Al7GaP4As4 (Pmm2), neutral P vacancy (next to 3 Al and 1 Ga), 32-atom cell | DFT-PBEsol | calculated gap between the highest occupied and lowest unoccupied levels: 0.000 eV
CdSb (Pbca) | DFT-PBE | calculated gap between the highest occupied and lowest unoccupied levels: 0.054 eV
SnSi$_5$C$_6$ (P3m1, #156), neutral Si vacancy defect (site 3 of 5), periodic cell with 48 atoms | DFT-HSE06 | calculated gap between the highest occupied and lowest unoccupied levels: 0.051 eV | net spin magnetic moment per cell: 0.002 Bohr magnetons | largest local spin magnetic moment μ$_{spin}$: 0.177 Bohr magnetons
ordered Sn$_{0.125}$Ge$_{0.875}$ (P3m1, #156), neutral Ge vacancy defect (site 4 of 7), periodic cell with 32 atoms | DFT-r2SCAN | calculated gap between the highest occupied and lowest unoccupied levels: 0.000 eV
ordered Si$_{0.5}$Ge$_{0.25}$Sn$_{0.25}$ (P-4m2, #115), +2.4% biaxial strain in the (001) plane | DFT-PBE | calculated gap between the highest occupied and lowest unoccupied levels: 0.041 eV
pyrite-type ruthenium disulfide, substitutional I impurity at the S site, 1/32 substitution | DFT-PBEsol | calculated gap between the highest occupied and lowest unoccupied levels: 0.000 eV
Al$_2$Ru (I4/mmm, #139), neutral Ru-on-Al antisite, 27-atom simulation cell, -0.5% equibiaxial strain parallel to (001) | DFT-r2SCAN | calculated gap between the highest occupied and lowest unoccupied levels: 0.000 eV
AlIn$_2$P$_2$Sb (P3m1, #156), substitutional Ru impurity at the In site (site 3 of 4), 1/12 substitution | HSEsol (remark: doubtful: the step to a band edge, which was taken from another method's bands, may not hold here) | calculated gap between the highest occupied and lowest unoccupied levels: 0.000 eV
In2Ga3Sb5 (C2), Si substituting for Ga (site 2 of 2), 1 in 9 | DFT-PBEsol | calculated gap between the highest occupied and lowest unoccupied levels: 0.000 eV
SnCSi$_{14}$ (P-42m, #111) | GFN1-xTB (tight binding) | calculated gap between the highest occupied and lowest unoccupied levels: 0.000 eV
indium nitride (InN), neutral In vacancy defect, periodic cell with 36 atoms | PBEsol+D3 | calculated gap between the highest occupied and lowest unoccupied levels: 0.060 eV
RhCo3Si4 (R3), As substituting for Si (next to 6 Co, 1 Rh and 6 Si), 1 in 16 | DFT-r2SCAN | calculated gap between the highest occupied and lowest unoccupied levels: 0.000 eV